First-principles data

r2SCAN on HSE06 geometries predicts that a Mn interstitial ($\mathrm{Mn_{i}}$) in diamond cubic elemental silicon (charge +1, spin 2, about C3v symmetry, nucleus: Mn with 10 Si at 2.40 to 2.78 Å, part of the defect and with the most spin) has a net spin on the atom (in its Voronoi cell) of 3.508 electrons.
DD-PBE0 on HSE06 geometries predicts that C on Si's site next to C on Si's site in β-Si3N4 (P63/m) (charge -1, spin 1/2, about C1 symmetry, nucleus: Si with 4 N at 1.63 to 1.80 Å, 2.98 Å from the atom with the most spin) (remark: this charge is never the stable one) has a net spin on the atom (in its Voronoi cell) of 0.013 electrons.
PBEsol on HSE06 geometries predicts that a Si vacancy complexed with a Ti-on-Si substitution ($\mathrm{V_{Si}}$–$\mathrm{Ti_{Si}}$) in 4H-carborundum (No. 186) (4H polytype, charge -3, spin 1/2, on the hexagonal site of Si and the quasi-cubic site of Si, about C1 symmetry, nucleus: Si with 4 C at 1.83 to 1.90 Å, 1.83 Å from the atom with the most spin) has a net spin on the atom (in its Voronoi cell) of 0.009 electrons.
DD-PBE0 on HSE06 geometries predicts that a C-on-O substitution complexed with a C-on-O substitution ($\mathrm{C_{O}}$–$\mathrm{C_{O}}$) in alpha-quartz silicon(IV) oxide (No. 154) (charge +1, spin 1/2, about C1 symmetry, nucleus: Si with 2 O at 1.57 Å and 2 C at 1.82 to 1.87 Å, 1.87 Å from the atom with the most spin) (remark: this charge is never the stable one) has a net spin on the atom (in its Voronoi cell) of 0.217 electrons.
r2SCAN on HSE06 geometries predicts that a N-on-O substitution ($\mathrm{N_{O}}$) in β-gallium sesquioxide (charge 0, spin 1/2, on the O site with 3 Ga at a mean 1.87 Å, about Cs symmetry, nucleus: Ga with 4 O at 1.83 to 1.86 Å, 3.39 Å from the atom with the most spin, mean of 2 alike) has a net spin on the atom (in its Voronoi cell) of -0.001 electrons.
HSE06 gives a vacancy of Ge in zinc-blende SiGe (F-43m) (an ordered alloy, charge -3, spin 1/2, about C2v symmetry, nucleus: Si with 3 Ge at 2.44 to 2.46 Å, 3.1 Å from the atom with the most spin, mean of 2 alike) (remark: a lower, rearranged state exists; the state is in doubt) a net spin on the atom (in its Voronoi cell) of 0.013 electrons, a net s spin on the atom (in its PAW sphere) of -0.003 electrons, a net p spin on the atom (in its PAW sphere) of -0.004 electrons and a net d spin on the atom (in its PAW sphere) of 0.003 electrons.
r2SCAN on HSE06 geometries predicts that Cl on C's site in C (Fd-3m) (charge +2, spin 1/2, about C3v symmetry, nucleus: C with 4 C at 1.52 to 1.55 Å, 2.28 Å from the atom with the most spin, mean of 3 alike) has a net spin on the atom (in its Voronoi cell) of 0.026 electrons.
HSE06 predicts that F on O's site next to interstitial N in monoclinic HfO2 (P21/c) (charge +1, spin 1/2, on the O site with 3 Hf at a mean 2.08 Å, about C1 symmetry, nucleus: Hf with 7 O at 2.07 to 2.29 Å and 1 N at 2.27 Å, 2.27 Å from the atom with the most spin) (remark: this charge is never the stable one) has a net spin on the atom (in its Voronoi cell) of -0.007 electrons and a net d spin on the atom (in its PAW sphere) of -0.007 electrons.
HSE06 gives N on O's site in Si2N2O (Cmc21) (charge 0, spin 1/2, about Cs symmetry, nucleus: Si with 1 O at 1.62 Å and 3 N at 1.72 to 1.73 Å, 3.14 Å from the atom with the most spin, mean of 2 alike) a net spin on the atom (in its Voronoi cell) of 0.000 electrons.
r2SCAN on HSE06 geometries gives a vacancy of La in hexagonal La2O3 (P-3m1) (charge 0, spin 1/2, about C1 symmetry, nucleus: La with 7 O at 2.27 to 2.93 Å, 4.74 Å from the atom with the most spin) (remark: a lower, rearranged state exists; the state is in doubt) a net spin on the atom (in its Voronoi cell) of 0.001 electrons.
PBEsol on HSE06 geometries predicts that a vacancy of O in HfZrO4 (Pc) (polar orthorhombic phase, Hf and Zr in alternate (001) planes, charge +1, spin 1/2, on the O site with 1 Hf and 2 Zr at a mean 2.11 Å, about C1 symmetry, nucleus: Hf with 6 O at 2.03 to 2.18 Å, 3.92 Å from the atom with the most spin) has a net spin on the atom (in its Voronoi cell) of 0.172 electrons.